Simulation summary

Calculations on orthorhombic ScAlN₂ (110) [wurtzite (10-10)] on orthorhombic Ca₂SiO₄ (100) with r2SCAN+rVV10 yield a work per unit area to separate the interface into two free surfaces of 2.11 J m-2, a minimum atom–atom distance between film and substrate of 1.94 Å and an interface dipole potential of 1.49 eV.